Zn2SnO4 (P4122) with F on 6.25% of the O sites (3.1×10²¹ cm⁻³), periodic array of neutral dopants, site beside 3 Zn and 1 Sn, at the undoped r2SCAN lattice, site symmetry 1, no spin-orbit coupling by LAK on r²SCAN geometries (remark: not checked against measurements) → calculated band gap of the undoped host 2.266 eV
InAlP2 (P-4m2) with Zn on 6.25% of the In sites (6.8×10²⁰ cm⁻³), ordered alloy, periodic array of neutral dopants, at the undoped r2SCAN lattice, no spin-orbit coupling by TASK on r²SCAN geometries (remark: not checked against measurements; the band edge that is followed isn't the host's outermost in this method) → calculated band gap of the undoped host 2.574 eV
hexagonal ZnO (P63mc) with As substituting for 2.78% of the Zn atoms (1.2×10²¹ cm⁻³), periodic charge-neutral dopants, lattice of the undoped crystal from r2SCAN, site point group m, no spin-orbit coupling by LAK on r²SCAN geometries (remark: not checked against measurements) → calculated band gap of the undoped host 1.465 eV
Si-substituted BAs (F-43m, 1.56% Si occupancy on the B site, 5.7×10²⁰ cm⁻³), periodic dopants in charge state q = 0, undoped lattice parameters from r2SCAN, w/o SOC by LAK on r²SCAN geometries (remark: not checked against measurements) → calculated band gap of the undoped host 1.714 eV
diamond (space group Fd-3m) doped with 0.781 at.% substitutional aluminum on carbon sites (1.4×10²¹ atoms/cm³), periodic dopants in charge state q = 0, undoped lattice parameters from r2SCAN, w/o SOC by TASK on r²SCAN geometries (remark: not checked against measurements) → calculated band gap of the undoped host 4.302 eV